r2SCAN+rVV10 predicts that MgInAlAs2Te (space group P63mc, no. 186) has a density of 4.42 g/cm³ and a cohesive energy of 3.41 eV/atom.

DFT (r2SCAN) gives MgAl4SiAs6 (space group P-421m, no. 113) a net magnetic moment of 0.0 μB/atom.

DFT (r2SCAN) gives HfOI2 (space group Immm) a calculated band gap of 1.6 eV.

the study of adsorption in BEEF-vdW (on RPBE's structures) gives a (1 0 0)-oriented surface of γ-Nb4N3 (space group I4/mmm, no. 139) a spread of the adsorption energy of O over BEEF-vdW's ensemble of 0.38 eV.

hybrid DFT (HSE06) gives AcWN3 (space group P4mm, no. 99) a formation energy of -1.0 eV/atom.

DD-RSH-CAM with spin-orbit coupling gives Mg2CdSeS2 (space group Cmc21, no. 36) a calculated excess of the least direct gap over the band gap by DD-RSH-CAM of 0.00 eV.

r2SCAN+U predicts that Mn2Sc3AlO8 (space group P21/m, no. 11) has a bulk modulus of 132 GPa.

DFT-PBEsol predicts that Ta2W9As (space group P4/nmm, no. 129) has a density of 18.15 g/cm³, an energy above competing phases of 66 meV/atom and a states at Fermi level of 0.31 per eV per atom.

DFT (r2SCAN) predicts that Sc6Os6Ga17 (space group Fm-3m, no. 225) has a volume of 17 Å³/atom.

DFT (r2SCAN) gives Fe2Ti3O9 (space group C2/c, no. 15) a largest atomic moment of 3.73 μB, a magnetisation of 0.00 T and a lead of parallel spins over the best other order of -91 meV per magnetic atom.

DFT (r2SCAN) predicts that Hf9Hg5C8 (space group P-3m1, no. 164) has a volume of 16 Å³/atom.

HSE06, as a correction to r2SCAN+rVV10 predicts that a (1 0 0)-oriented surface of LiCuSiS3 (space group P21, no. 4) (against: water) has an ionisation energy by HSE06 of 5.80 eV and an electron affinity by HSE06 of 2.71 eV.

r2SCANh gives Be15NiSe16 (space group C2/m) a volume of 16 Å³/atom.

DFT (r2SCAN) gives the (102) surface of Fe2Rh3Pd (space group P4/mmm) a surface energy of 2.2 J/m2.

DFT (r2SCAN) predicts that Li2Sc3Zr5N9 (space group P2/m) has a shear modulus of 145 GPa and a Young's modulus of 350 GPa.

hybrid DFT (HSE06) predicts that La3YO6 (space group R-3, no. 148) has a calculated band gap of 5.4 eV.

hybrid DFT (HSE06) gives ZnAl3SnN5 (space group I-4, no. 82) a calculated least direct gap of 2.37 eV.

DFT (r2SCAN) predicts that Ti4GaAs (space group P-6m2, no. 187) has a bulk modulus of 132 GPa.

a learned potential, on a structure that the potential relaxed and DFT didn't predicts that ZnAu2SiTe4 (space group I-42m) has a volume by a learned potential, on a structure that it relaxed and DFT didn't of 28.38 Å³ per atom, a formation energy by a learned potential, on a structure that it relaxed and DFT didn't of -0.085 eV per atom and an energy above rivals by a learned potential, on a structure that it relaxed and DFT didn't of 104 meV per atom.

HSE06, as a correction to r2SCAN+rVV10 gives a (01-12)-oriented surface of BaSrZnTeO6 (space group R-3, no. 148) an ionisation energy by HSE06 of 5.67 eV and an electron affinity by HSE06 of 1.41 eV.

r2SCANh predicts that Ga23Sn6IrO48 (space group Cm, no. 8) has a formation energy of -2.0 eV/atom.

DFT (r2SCAN) gives Li3Hf9Ni3Pd5PtAl3Sn6 (space group Cm, no. 8) an energy above competing phases of 32 meV/atom.

DFT (r2SCAN) predicts that a (01-18)-oriented surface of TaNb2C2 (space group R-3m, no. 166) has a work function of 3.6 eV.

Experimentally, HfO2 (monoclinic, P21/c) has a density of 10.3 g/cm³ (powder) and a cohesive energy of 7.6959 eV per atom (0 K). DFT (r2SCAN) gives baddeleyite-type HfO2 (spin-restricted) a density of 10.10 g/cm³ and a cohesive energy of 7.82 eV/atom.